Simulation summary

Q: What does optB86b-vdW give for a vertical stack of 4 WS₂ monolayers arranged as AbA CaC AbA BaB (site letters run upward through the stack, cations lowercase and anions uppercase) (remark: not checked against measurements)?
A: The mean electrostatic potential at layer 2's atoms minus layer 1's (from the bottom) is 64.0 mV, the mean electrostatic potential at layer 3's atoms minus layer 2's (from the bottom) is -57.5 mV and the mean electrostatic potential at layer 4's atoms minus layer 3's (from the bottom) is -7.9 mV.

Task: estimate the rev-vdW-DF2 result for a stack of 5 MoS₂ monolayers arranged as AbA BcB AbA CaC AbA (site letters run upward through the stack, cations lowercase and anions uppercase) (remark: not checked against measurements).
Answer: mean electrostatic potential at layer 2's atoms minus layer 1's (from the bottom) -51.1 mV, mean electrostatic potential at layer 3's atoms minus layer 2's (from the bottom) 61.4 mV, mean electrostatic potential at layer 4's atoms minus layer 3's (from the bottom) 61.8 mV and mean electrostatic potential at layer 5's atoms minus layer 4's (from the bottom) -70.1 mV

Task: estimate the LDA result for a 5-monolayer WSe₂ film with AbA CaC AbA CaC AbA stacking order (site letters run upward through the stack, cations lowercase and anions uppercase) (remark: not checked against measurements).
Answer: mean electrostatic potential at layer 2's atoms minus layer 1's (from the bottom) 76.1 mV, mean electrostatic potential at layer 3's atoms minus layer 2's (from the bottom) -60.9 mV, mean electrostatic potential at layer 4's atoms minus layer 3's (from the bottom) 60.9 mV and mean electrostatic potential at layer 5's atoms minus layer 4's (from the bottom) -76.1 mV